DFT results

Crystal, System, Theory, Remark, Result
monoclinic HfO2(010) between TiN(001) electrodes, Hf atom (bonded to 3 O at 1.92 to 2.04 Å and 1 N at 1.95 Å; bonded to the added N; 3.0 Å into the monoclinic HfO2(010) from the electrode's outer plane) at N on O's site (2.1 Å into the monoclinic HfO2(010) from the electrode's outer plane) in a stack, PBEsol ΔSCF on r2SCAN geometries, "atoms' shifts narrowly missed their lab check; one small model of the interface; the stack has a lower, rebuilt form; includes a wider rearrangement of the stack; atoms move off their sites; without the defect, a final state screened by an electron from the metal, up to 1 eV under the poorly screened one; a final state screened by an electron from the metal, up to 1 eV under the poorly screened one; the frozen core made Hf's shifts 21% too large in test molecules", Hf 4f chemical shift relative to the same atom in the absence of the defect -0.37 eV; initial-state term of ΔE_B(Hf 4f) relative to the same atom in the defect-free model -0.46 eV; final-state contribution to the Hf 4f core-level shift relative to the same atom without the defect 0.09 eV
dissociative attachment process e + SnH₂F → H⁻ + SnHF in the gas phase, -, CCSD(T)//ωB97X-D3(BJ), not checked against measurements, reaction threshold energy from thermochemistry at 0 K 0.77 eV
the gas-phase reaction MoOF4 + SiH3OH → Mo(OSiH3)(OH)F4, "second reactant: a molecular model of a lone silanol, in its smallest model; surface modeled: silica", transition-state theory with Eckart tunneling on PW6B95-D3(BJ)//ωB97X-D3(BJ) (ωB97X-V for some structures), not checked against measurements, log₁₀ of the second-order rate constant (cm³ molecule⁻¹ s⁻¹) in the infinite-pressure limit at 100 °C -26.8; log₁₀ of the second-order rate constant (cm³ molecule⁻¹ s⁻¹) in the infinite-pressure limit at 200 °C -24.4; log₁₀ of the second-order rate constant (cm³ molecule⁻¹ s⁻¹) in the infinite-pressure limit at 300 °C -22.7; log₁₀ of the second-order rate constant (cm³ molecule⁻¹ s⁻¹) in the infinite-pressure limit at 400 °C -21.5
gaseous RhH, name: rhodium monohydride, r2SCAN-D4//ωB97X-D3(BJ), "the singlet is spin-contaminated, so the true gap may differ much", electronic energy of the singlet state with respect to the triplet state 0.29 eV
substrate-free 1L 2H-WSe₂ with one Pt adatom, -, HSE06, such values missed their lab check, (+1/0) CTL above the VBM -0.26 eV; donor ionization energy (+1/0) 2.34 eV; defect level ε(+1/0) with respect to the vacuum level -5.74 eV; acceptor ionization energy (0/-1) 2.25 eV; (0/-1) CTL below the CBM -0.17 eV; defect level ε(0/-1) with respect to the vacuum level -3.22 eV
amorphous InGaZnO₄ with a low mass density of 5.24 g cm⁻³, "In atom (bonded to 5 O at 2.00 to 2.33 Å), defect-free, quenched sample 1", r2SCAN with semicore states, "such values missed their lab check, which had only other elements; a learned potential made the glass", ¹¹⁵In C_Q 376 MHz
an O vacancy with added NH near the interface of amorphous HfO2 on amorphous In2O3, 1.0 Å into the amorphous HfO2 from interface 1, HISS, one site in one model; the passivant doesn't stay bonded at the defect; not checked against measurements, "binding energy (positive if bound) relative to a free NH radical, charge +1 before and after 4.22 eV"
oxygen vacancy near the a-HfO₂/a-InGa₃Zn₂O₈ interface, "6.3 Å into the amorphous InGa3Zn2O8 from interface 2, total charge +1, reaction: H in the O vacancy → the vacancy + H on a nearby anion", HISS + transition-state theory with a kT/h prefactor, one path at one site in one model; not checked against measurements, log₁₀ of the forward reaction rate (s⁻¹) including zero-point energy at 125 °C -6.0; log₁₀ of the forward reaction rate (s⁻¹) including zero-point energy at 400 °C 2.0; zero-point-corrected log10 of the reverse reaction rate in s⁻¹ at 125 °C -11.2; zero-point-corrected log10 of the reverse reaction rate in s⁻¹ at 400 °C -1.1